Simulation summary

Crystal  Symmetry  System  Functional  Remark  ⁶⁹Ga A-tensor eigenvalue of least magnitude [MHz]  Intermediate-magnitude principal value of the ⁶⁹Ga hyperfine tensor [MHz]  Largest-magnitude principal value of the ⁶⁹Ga hyperfine tensor [MHz]
wurtzite gallium nitride  P6$_3$mc  vacancy–Ca defect pair (V$_\text{N}$–Ca$_\text{Ga}$), charge +1, spin 1/2, about Cs symmetry, nucleus: Ga with 3 N at 1.88 to 1.90 Å, with the most spin, mean of 2 alike  hybrid DFT (HSE06)  the isotropic part lacks core polarization  71.3  71.8  176